compound	space group	case	functional	result
Mn₂CoPdNi₁₂	I4/mmm	-	DFT (PBEsol)	crystallographic density Dx 9.320 g/cc; average nearest-neighbor distance 2.459 angstrom; lattice constant a 4.974 angstrom; unit cell dimension c 14.11 angstrom; avg. NN distance at the Pd site (12 neighbors) 2.510 angstrom
GaAl3P4	Cm	-	GFN1-xTB (tight binding)	volume per atom 21.7 Å3/atom
Ta₂O₅	Cmmm	under uniaxial strain of +2% in the [010] direction, other dimensions fixed	PET-OMAD-S (machine-learned potential)	softest optical mode frequency at q = 0 (negative if unstable) 42.60 cm-1
ordered Ge₀.₅Si₀.₅O₂	P4̄2₁m	-	DFT (PBEsol)	softest optical mode frequency at q = 0 (negative if unstable) 185.5 cm-1; one-third of the trace of the high-frequency dielectric tensor 3.892; directionally averaged long-wavelength refractive index 1.973; optical birefringence (extraordinary minus ordinary) 0.070